Q: What does HISS give for O vacancy near the amorphous SiO2/amorphous InGaZnO4 interface (3.1 Å into the amorphous InGaZnO4 from interface 2, at a site bonded to 1 Ga + 1 In + 1 Zn) (remark: one site in one model; a metastable level in HSE06; the glass itself may hold the carrier; the same calculation in HSE06 missed its lab check)?
A: The (+1/0) charge transition level above the a-InGaZnO4 VBM is 2.82 eV.